Within HSE06 ΔSCF on r2SCAN+rVV10 geometries, a C atom (bonded to N and 2 C; one of 2 alike) of intact adsorbed benzotriazole on adsorbate-free Si(100) with buckled Si-Si dimers in a p(2×2) arrangement (at a coverage of 0.85/nm²) (remark: not checked against measurements; less sure, as electrons probably drifted into a level that the hole pulls down) is found to have a core-level C 1s binding-energy shift (relative to C bonded to N and 2 C in gaseous benzotriazole, a mean over 2 such atoms) of -0.41 eV. Within HSE06, a complex of Be on the B site and C on the N site (BeB–CN) in h-boron nitride in P6_3/mmc (at the measured lattice, charge 0, spin 1, about C2v symmetry, nucleus: C with 2 B at 1.50 Å and 1 Be at 1.76 Å, part of the defect and with the most spin) (remark: the ground state is unsure) is found to have an isotropic ¹³C hyperfine coupling constant of 33.0 MHz, an anisotropic ¹³C HFC A_aniso (A∥ = A_iso + 2A_aniso) of -33.3 MHz, a spin-up minus spin-down electron count in the atom's Voronoi cell of 1.258 electrons, a s contribution to the site's PAW-sphere spin magnetisation of 0.034 electrons and an atomic p spin population ρp (PAW sphere) of 0.718 electrons. The reaction GeH4(g) + NH2* → NH(GeH3)* + H2(g) (exchange with a surface group; the two bonds swap partners) at a surface Al atom on H-terminated AlN(0001) apart from the reaction site (θ(H) = 3/4, H adsorbed on a neighbouring Al atom, in-plane cell area 1.00 nm²) was studied in r2SCAN+rVV10 (remark: the surface rearranged as it relaxed), where its TS distance between the Ge and N atoms that become bonded equals 2.61 angstrom, its transition-state interatomic distance of the H–H bond made in the reaction equals 0.85 angstrom, its TS bond length of the Ge–H bond that is cleaved equals 1.86 angstrom, its TS bond length of the N–H bond that is cleaved equals 1.66 angstrom and its lower limit of the transition-state imaginary frequency equals 925 cm⁻¹. Within optB88-vdW//rev-vdW-DF2, decomposition of chemisorbed OH into hydrogen and oxygen adatoms on Ir(211) pre-covered with 9.1 oxygen atoms per nm² (supercell area of 1.09 nm²) (remark: the same calculation in rev-vdW-DF2 missed its lab check on clean surfaces' barriers; the layer has a lower arrangement that the search missed; the layer rearranges into a higher form than its reference, and a lower one may exist; the search may have missed a lower arrangement of the layer) is found to have a transition-state energy relative to that on the clean surface, both referenced to the gas phase of 1.17 eV. Within r2SCAN on HSE06 geometries, Cd on Al's site in alpha-Al2O3 in R-3c (charge +1, spin 1, about C3 symmetry, nucleus: Al with 6 O at 1.85 to 1.98 Å, 1.88 Å from the atom with the most spin, mean of 3 alike) is found to have an e²qQ/h of ²⁷Al of 1.71 MHz and a spin-up minus spin-down electron count in the atom's Voronoi cell of -0.001 electrons. A Sb atom (in C6H18ClSb2Si2; bonded to 2 Si and Sb) of the adsorbed product of the step O-SbCl2* + Sb(SiMe3)3 → O-SbCl(Sb(SiMe3)2)* + SiMe3Cl (earlier: SbCl3 binds at O-H and loses Cl as HCl) on low-cristobalite SiO2 (101) facet terminated by single silanols at 4.9/nm² (at a coverage of 0.61/nm²) was studied in HSE06 ΔSCF on r2SCAN+rVV10 geometries (remark: its lab check passed, but had no case like this; its calibration, in a metal, may not carry over; the product may have lower forms; less sure, as electrons probably drifted into a level that the hole pulls down), where its Sb 3d5/2 binding energy (referenced to the vacuum level of the adsorbate-free surface, calibrated to one measured line) equals 533.30 eV. A Zn atom (bonded to 4 O; 3.54 Å from the defect) at interstitial H (charge -1; as H on metal; nearest metals Zn at 1.6 Å, Zn at 1.8 Å, Ga at 3.2 Å, Ga at 3.4 Å and Zn at 3.5 Å) in gallium zinc oxide (amorphous, 1 Ga per 2 Zn) was studied in LAK on r2SCAN geometries (remark: such values missed their lab check; a learned potential made the glass; usually not the lowest form at this charge; includes a lasting rearrangement of the glass), where its nuclear quadrupole coupling constant C_Q of ⁶⁷Zn equals 21.5 MHz. AlAs (F-43m) with Mg on 1.56% of the Al sites (3.4×10²⁰ cm⁻³) (periodic array of neutral dopants, at the undoped r2SCAN lattice, no spin-orbit coupling) was studied in LAK on r2SCAN geometries (remark: the same calculation in HSE06 missed its lab check), where its calculated doping-induced change in the separation of the host-like conduction and valence band edges equals -0.036 eV. La on the Hf site (LaHf) in zircon-type hafnium silicate (charge +1, spin 1, about C1 symmetry, nucleus: La with 8 O at 2.31 to 2.46 Å, part of the defect, 4.84 Å from the atom with the most spin) was studied in HSE06 (remark: the defect's images may have set the spin's place), where its spin-up minus spin-down electron count in the atom's Voronoi cell equals 0.008 electrons, its s contribution to the site's PAW-sphere spin magnetisation equals 0.001 electrons, its atomic p spin population ρp (PAW sphere) equals 0.006 electrons and its f-projected spin magnetization within the atom's PAW sphere equals 0.001 electrons. A complex of N on the O site and Si on the Hf site (NO–SiHf) in ferroelectric orthorhombic hafnia (charge 0, spin 1/2, on the O site with 3 Hf at a mean 2.10 Å, about C1 symmetry, nucleus: O with 4 Hf at 2.11 to 2.27 Å, 2.88 Å from the atom with the most spin) was studied in HSE06 (remark: this charge is never the stable one; the electron may be partly the host's own), where its smallest-magnitude principal value of the ¹⁷O hyperfine tensor equals -3.63 MHz, its ¹⁷O A-tensor eigenvalue of intermediate magnitude equals -3.66 MHz, its ¹⁷O principal hyperfine coupling constant (largest in magnitude) equals -12.4 MHz and its core correction A1c to the ¹⁷O Fermi-contact hyperfine coupling equals 2.10 MHz. An ordered monolayer of the amine C10H6F17N (R-NH2 → RNH2*, R = 1H,1H,2H,2H-perfluorodecyl) on clean RuAl(110) (coverage 2.28 molecules nm⁻², 2 per surface cell) was studied in rev-vdW-DF2 (remark: not checked against measurements; r2SCAN+rVV10's magnetism here may be an artefact), where its reaction energy per molecule relative to the uncoated surface and gas-phase molecules (negative = favorable) equals -1.86 eV, its ΔE_rxn per unit area (vs uncoated surface + gas, negative if exothermic) equals -4.2 eV/nm² and its work function Φ of the uncoated substrate equals 4.94 eV. The etch step F2(g) → F (on a further Si and a further Ge) + F (on the site's own Ge), with the surface's Si-Ge parted (the first reaction of F2 near the Ge-Ge back bond of (*Ge)GeF3; once the site has reacted with 2 F2) on Si0.5Ge0.5(100)-(2×1) slab with every dimer atom bonded to a single F (1.22 nm² supercell) was studied in transition-state theory on rev-vdW-DF2//r2SCAN+rVV10 (remark: r2SCAN+rVV10 missed its lab check on barriers; a lower path may exist; another bond may react more easily; one random arrangement of the alloy; the saddle may be that of another motion), where its log10 of the pseudo-first-order rate constant in s⁻¹ per free site, from the gas at 1 Torr and 25 °C equals 3.6, its log10 of the pseudo-first-order rate constant in s⁻¹ per free site, from the gas at 1 Torr and 250 °C equals 3.5 and its log10 of the pseudo-first-order rate constant in s⁻¹ per free site, from the gas at 1 Torr and 600 °C equals 3.6.